Calculated properties

Compound  Space group  System  Method  Remark  Result
N adatom on Rh(111) precovered with 7.9 NH per nm²  -  1.01 nm² cell  rev-vdW-DF2  -  nearest surface Rh distance from adsorbate N 1.88 Å
amorphous In2O3  -  In atom (bonded to 5 O; 3.38 Å from the defect) at interstitial H (charge -1; as H on metal; nearest metals In at 2.0 Å, In at 2.0 Å, In at 2.6 Å, In at 2.8 Å and In at 3.4 Å)  DFT-r2SCAN  not checked against measurements; a learned potential made the glass; usually not the lowest form at this charge; without the cell's charged background, about 0.2 eV higher per unit of positive charge; with the core hole its sign may differ  initial-state In 1s binding energy relative to the average for indium in the defect-free film 0.17 eV; change in the atom's initial-state In 1s binding energy on introducing the defect -0.03 eV
substitutional Cu at the Ta site 1.3 Å below the Al-terminated Al3Ta(110) surface  -  Cu relaxes off the site  rev-vdW-DF2  -  vertical position of Cu above the clean surface's outermost atoms -0.20 Å; off-center displacement of Cu 1.06 Å; distance between Cu and the closest Al atom 2.60 Å; net charge on copper (Bader partitioning) -0.74 e; maximal displacement magnitude among host atoms 0.18 Å
gaseous AuI2  -  name: gold diiodide  ωB97M-V//ωB97X-D3(BJ)  -  energy change of the anion on relaxation from the neutral geometry -0.11 eV
a-Si3N4 slab terminated by NH2 (4.3 nm⁻²) and NH (4.3 nm⁻²)  -  MoO2Cl2 adsorbed on a full inhibitor layer of butylamine (bound by BuNH2 → C4H11N*; 1.7 per nm²), 1.16 nm² cell, gas at 10 Pa  transition-state theory on rev-vdW-DF2//r2SCAN+rVV10  not checked against measurements; one patch of a glass that a learned potential made; the slab has a lower form; with estimated vibrations  log10 θ_mol,eq (fractional, non-reactive) at 400 °C -1.2
Si  -  complex formed by hydrogen at an interstitial site and iron at an interstitial site, charge +2, spin 3/2, about Cs symmetry, nucleus: Si with 1 H at 1.59 Å, 3 Si at 2.34 to 2.41 Å and 1 Fe at 2.47 Å, 2.47 Å from the atom with the most spin  DFT-HSE06  rough, as it's sensitive to the k-mesh; the isotropic part lacks core polarization  weakest principal silicon-29 hyperfine coupling -1.87 MHz; ²⁹Si hyperfine parameter A2 (principal values ordered by magnitude) -4.23 MHz; ²⁹Si HF tensor principal value Aii (largest in magnitude) -12.3 MHz
unsupported w-ZnO(10-10) film (P6_3mc, 6 cation layers)  -  2×1 cell, with 2 HCl taken up on each face per 34 Å² cell  PBEsol on r2SCAN+rVV10 geometries  not checked against measurements; sensitive to the arrangement of H  magnitude of the vacuum potential step across the slab 0.00 eV
pristine W(110)  -  reaction HfCp2Cl2 → C10H9Cl2Hf* + H* (by C-H scission; HfCp2Cl2 = dichlorobis(cyclopentadienyl)hafnium) at a full inhibitor layer of acetic acid (bound by AcOH → C2H3O2* + ½ H2; 7.4 per nm²), less one molecule per cell,, 1.48 nm² cell  r2SCAN+rVV10  not checked against measurements; from a constrained structure, not a true saddle  TS energy relative to separated reactants 3.82 eV; activation barrier from the adsorbed state 4.26 eV; shift of the transition-state energy by the inhibitor, inhibited less uninhibited surface, each at its best site 6.15 eV
amorphous SiO2 with 4.1 OH per nm²  -  reaction O-H* + SiH3(NSi2H6) → O-SiH3* + disilazane (first ligand exchange), 1.45 nm² cell  ωB97M-V//r2SCAN+rVV10 with a CCSD(T) cluster correction  r2SCAN+rVV10 missed its lab check on barriers; one patch of a glass that a learned potential made  activation energy from the adsorbed state 0.74 eV; transition state energy with respect to the isolated reactants 0.03 eV; reverse reaction barrier relative to the adsorbed product state 1.11 eV; maximum uphill energy along the full pathway through desorption, from any state to any later one 0.74 eV
SiCl4 adsorbed on bare Cu(100)  -  coverage 0.99 per nm², intact  r2SCAN+rVV10  this method missed its lab check; at best metastable, as a reacted form is lower in r2SCAN+rVV10  energy of adsorption, negative when adsorption is favorable -0.56 eV
amorphous In-Ga-Zn oxide (In:Ga:Zn = 3:2:1)  -  O atom (bonded to 2 In, 1 Ga and 1 Zn; 2.83 Å from the defect) at an O vacancy holding two H (charge +2; as one H on metal and a hydroxyl; the missing O was bonded to 2 In and 1 Zn; nearest metals In at 1.9 Å, Zn at 2.3 Å, In at 2.6 Å, Ga at 2.9 Å and Ga at 3.3 Å)  HSE06 on r2SCAN geometries  such values missed their lab check; a learned potential made the glass  ¹⁷O QCC (C_Q) 2.31 MHz
electron-induced heterolytic cleavage ScHCl2 → ScHCl⁺ + Cl⁻ in the gas phase  -  -  r2SCAN-D4//ωB97X-D3(BJ)  not checked against measurements  thermochemical threshold at 0 K 8.55 eV
initially clean α-MoO3(010) surface after adsorption of 7.0 HF molecules per nm²  -  1.29 nm² cell  r2SCAN+rVV10  a rebuilt layer, which a real surface needn't reach; the slab may be too thin  mean net atomic charge (Bader) of added H with 1 O neighbors 0.65 e; average H–O distance for added H with 1 bonded O neighbours 0.994 Å
a-InGaZnO (In:Ga:Zn = 1:3:2)  -  O atom (bonded to 1 In and 2 Ga at 1.85 to 2.13 Å), defect-free, quenched sample 7  LAK on r2SCAN geometries  such values missed their lab check; a learned potential made the glass  ¹⁷O QCC (C_Q) 5.06 MHz
pristine Ir(111)  -  reaction Ru(tmm)(CO)3 → Ru(tmm)(CO)2* + CO* (Ru(tmm)(CO)3 = tricarbonyl(trimethylenemethane)ruthenium), 1.02 nm² cell  RPBE//r2SCAN+rVV10  r2SCAN+rVV10 missed its lab check on barriers; the adsorbed molecule has a nearly broken bond  activation barrier from the adsorbed state 0.35 eV
bare Ge(100), with buckled dimers (p(2×2))  -  band of the Hf-Cl stretch of Cl bonded to Ge and Hf (one mode per cell) at the reacting site after the step HfCl4 → HfCl3* + Cl*, 1.3 nm² cell  DFT-PBEsol  the product may have lower forms  mean bond length ⟨r⟩ of the stretching bonds 2.430 Å
gaseous MoHF2⁺  -  triplet, cation of: difluorohydridomolybdenum  r2SCAN-D4//ωB97X-D3(BJ)  the singlet is spin-contaminated, so the true gap may differ much  S–T gap E_singlet − E_triplet (without ZPVE) 0.25 eV
Ruddlesden–Popper (RP) compound Sr5Ti4O13  -  stress-free, space group Ccc2, the ideal Ruddlesden-Popper cell's axes a ≤ b  DFT-PBEsol  not checked against measurements; functionals disagree on whether it's polar  average polar displacement of Ti along a 0.014 Å; average polar shift of Ti in the b direction 0.014 Å; average c-axis polar displacement of titanium atoms 0.000 Å
B2 MgAg  Pm-3m  -  RPBE + Boltzmann transport  the same calculation in r2SCAN missed its lab check  phonon contribution to the electrical resistivity at 295 K 3.94 micro-ohm cm; phonon contribution to the electrical resistivity at 373 K 5.04 micro-ohm cm; phonon contribution to the electrical resistivity at 673 K 9.23 micro-ohm cm
rutile-type TiO2 with 2 substitutional Sr on the Ti sublattice and 2 vacancies on the O sublattice per 8-formula-unit cell  -  lowest arrangement found, stress-free, space group P1, the ideal rutile cell's axes a ≤ b  DFT-PBEsol  the same calculation in PBEsol on the r2SCAN+rVV10 structure missed its lab check; the rutile cell is probably only metastable; the rutile cell is partly reconstructed; functionals give different forms of the rutile cell  high-frequency dielectric constant along a 4.54; ε∞ along b 4.76; ε∞ (E ∥ c) 4.96
transition state for gas-phase ligand exchange between Co(CH2CHCH2)(CO)3 and Zn(C2H5)2 to give Co(C2H5)(CO)3 and Zn(CH2CHCH2)(C2H5)  -  singlet path  ωB97X-D3(BJ)  -  Zn···C separation in the nascent bond 2.38 Å; MBO of the forming Zn–C bond 0.43
zinc-blende SiC  -  zinc dopant on a silicon site, charge -2, no free-carrier scattering, 1e20 defects/cm³  HSE06 (partly with r2SCAN force constants) + T-matrix and Boltzmann transport  the same calculation in r2SCAN missed its lab check on dopants that give free carriers; the defect's scattering is probably a little low  average phonon-defect scattering rate at 2 THz 0.22 ns⁻¹; average phonon-defect scattering rate at 3 THz 1.9 ns⁻¹; average phonon-defect scattering rate at 4 THz 17 ns⁻¹; average phonon-defect scattering rate at 6 THz 250 ns⁻¹; average phonon-defect scattering rate at 8 THz 74 ns⁻¹; average phonon-defect scattering rate at 12 THz 88 ns⁻¹
an O vacancy in amorphous In-Ga-Zn oxide (In:Ga:Zn = 1:2:1)  -  171-atom sample no. 6, Fermi level at the conduction band minimum, against ½O2  DFT-HSE06  a learned potential made the glass; not checked against measurements  combined formation (lowest) and long-range migration energy, E_f + Eb, in the +2 charge state 3.72 eV
β-Ga2O3  C2/m  Nb on Ga's site, charge +2, on the Ga site with 6 O at 1.94 to 2.07 Å, atom: O with 1 Nb at 1.90 Å and 2 Ga at 1.91 to 2.09 Å, 1.9 Å from the defect  HSE06 ΔSCF on r2SCAN geometries  such values missed their lab check  oxygen 1s core-electron binding energy minus its value at the same site in the defect-free lattice 1.57 eV; O 1s binding energy minus its site-averaged value in the defect-free lattice 1.34 eV
Na adatom on freestanding pristine h-BN monolayer, biaxially stretched by 4%  -  -  r2SCAN+rVV10  not checked against measurements  out-of-plane migration barrier through the layer from the landing site 8.15 eV
amorphous In-Ga-Zn oxide (In:Ga:Zn = 1:1:2)  -  O atom (bonded to 1 In, 1 Ga and 1 Zn; 3.12 Å from the defect) at interstitial H (charge +1; as a hydroxyl; nearest metals Zn at 2.3 Å, Ga at 2.4 Å, Ga at 2.7 Å, Zn at 2.9 Å and Zn at 3.1 Å)  DFT-r2SCAN  such values missed their lab check; a learned potential made the glass; includes a lasting rearrangement of the glass  ¹⁷O QCC (C_Q) 4.18 MHz; quadrupolar asymmetry parameter ηQ 0.71
Sb substituting for Si at the coincidence interface of B20 CoSi(001) with Ta-terminated WC-type TaN(0001)  -  one solute atom per 1.54 nm², matched at 8:21 surface cells, rotated by 0°, TaN strained by -0.5% and -1.5%  DFT-r2SCAN  not checked against measurements; an idealized interface, with no sites tried inside the TaN; the host has moments that may be an artifact; the interface was relaxed in a higher electronic state; the conductor would break within itself first  impurity segregation energy to the cleaved TaN face from substitutional solution in bulk CoSi (negative favours segregation) -3.06 eV
solid In(C12H22N3)(Me)2 (C12H22N3 has SMILES CN(C)Cc1ccc(CNC(C)(C)C)[n-]1)  -  molecular crystal, space group P21/c, 4 formula units per primitive cell, hypothetical packing copied from the Al analogue  rev-vdW-DF2  the real compound may be bridged, and far less volatile  average length of the In–N bonds 2.341 Å; average length of the In–C bonds 2.181 Å; intermolecular d_min(C···H) 2.25 Å; shortest H···H contact between neighboring molecules 2.15 Å; intermolecular d_min(N···C) 3.27 Å; intermolecular d_min(In···C) 4.20 Å
Pca2₁ Hf0.5Zr0.5O2 with 3.12% Ca on cation sites, compensated by vacancies on 1.56% of O sites  -  (111) film at -1% biaxial strain, one quasi-random Zr16Hf15CaO63 cell, uniform polarization reversal with oxygen crossing the cation planes, through Pbcm  DFT-r2SCAN  not checked against measurements  ferroelectric switching energy barrier 157.6 meV per formula unit; energy difference between the reversed and initial states at fixed dopant positions 1.4 meV per formula unit; spontaneous polarisation along c, taken as half the switched charge 66.2 μC cm⁻²
the gas-phase dissociation SnHCl⁺ (rearranged) → SnH⁺ + Cl  -  -  ωB97M-V//ωB97X-D3(BJ)  not checked against measurements  dissociation energy (T = 0 K) 2.63 eV
clean (110)-oriented GaAs surface  -  Cl atom (in ClMoO2; bonded to Mo) of the adsorbed product of the step MoO2Cl2 → MoO2Cl* + Cl*, coverage 0.74 per nm²  r2SCAN ΔSCF on r2SCAN+rVV10 geometries  not checked against measurements; the product may have lower forms; less sure, as electrons probably drifted into a level that the hole pulls down  Cl 2p3/2 binding energy shift relative to Cl bonded to Mo in gas-phase MoO2Cl2 -2.27 eV; screening contribution to the Cl 2p3/2 binding energy shift with respect to Cl bound to Mo in gaseous MoO2Cl2 -2.33 eV
Zr-doped rutile TiO2 (1 Zr replacing Ti in 8 formula units)  -  (101) film clamped to the lattice of SnO2, space group P1, the ideal rutile cell's axes  r2SCAN+rVV10  this method missed its lab check; for one orientation of the dopants; the cell is polar, so this may be a frozen ferroelectric's response; r2SCAN+rVV10 missed a lab check of how strain shifts anatase's soft mode; undoped rutile TiO2 comes out much too soft  frequency of the a-polarised soft phonon 68 cm⁻¹; b-axis soft-mode frequency 43 cm⁻¹; frequency of the soft mode polarized along c 88 cm⁻¹; soft-mode fraction of the ionic dielectric constant along a 0.11; ratio of the soft-mode dielectric strength to the ionic permittivity along b 0.39; Δε_soft/ε_ion along c 0.45